Simulation summary

When rhodium incorporated on the iridium sublattice (Rh_Ir) in CuGe₂IrLa (I4̄m2) (site fraction 1/5) is calculated with DFT (r2SCAN), the substitution energy E_sub is -0.34 eV.
When IrMgZn₂ (I4̄m2) is calculated with DFT (PBEsol), the density of states within about 0.2 eV of the Fermi energy is 0.353 states/eV per atom and the ⟨vF⟩ is 6.521 10⁵ m/s.
When Y3Pd2Ga3Ge (P-62m) is calculated with PET-OMat-S (machine-learned potential) (remark: without LO-TO splitting), the highest-frequency Γ mode without LO–TO splitting is 185 cm⁻¹.
We ran HISS on the (110) Ge₃Ni₂Zr₂ surface (Cmcm) (film thickness 7.6 Å) and found that its calculated electronic band gap is 0.00 eV.
When a neutral vacant carbon site (Va_C) (site 1 of 2) in C₃OTi₄ (Cmmm) (cell size N_atoms = 32) is calculated with TASK, the density of states within about 0.4 eV of the Fermi energy is 0.323 states/eV per atom.
When the (010) CdO₂Zn surface (Cmc2₁) (film thickness 12.6 Å) is calculated with DFT (PBEsol), the ionization energy is 5.52 eV.
When manganese incorporated on the nickel sublattice (Mn_Ni) (site 3 of 4) in Bi₃In₃Ni₄ (Pm) (25% Mn-doped) is calculated with hybrid DFT (HSE06), the density of states within about 0.4 eV of the Fermi energy is 0.383 states/eV per atom, the electron spin polarization in an energy window around EF is -3.27 %, the total spin magnetic moment of the cell is 5.269 μB and the maximum spin magnetic moment on a single atom is 4.308 μB.
When the (112̄0) CsLaSTe surface (R3m) (film thickness 6.7 Å) is calculated with DFT (r2SCAN), the calculated minimum direct band gap is 1.836 eV.